G₀W₀@r2SCAN gives Cs2HgS2 in C2/m (start: r²SCAN) a smallest vertical quasi-particle gap at the G₀W₀ level with an r²SCAN reference of 4.14 eV and an Eg,dir − Eg (G0W0 on r2SCAN) of 0.14 eV.
G₀W₀@r2SCAN gives CaLa2Te4 in I-42d (start: r²SCAN) a smallest vertical quasi-particle gap at the G₀W₀ level with an r²SCAN reference of 2.29 eV and an Eg,dir − Eg (G0W0 on r2SCAN) of 0.00 eV.
G₀W₀@r2SCAN gives Cs2XeF6 in Cmce, no. 64 a smallest vertical quasi-particle gap at the G₀W₀ level with an r²SCAN reference of 5.27 eV and an Eg,dir − Eg (G0W0 on r2SCAN) of 0.00 eV.
G₀W₀@r2SCAN predicts that GeS2 in P-42c, no. 112 (start: r²SCAN) has a smallest vertical quasi-particle gap at the G₀W₀ level with an r²SCAN reference of 5.13 eV and an Eg,dir − Eg (G0W0 on r2SCAN) of 0.08 eV.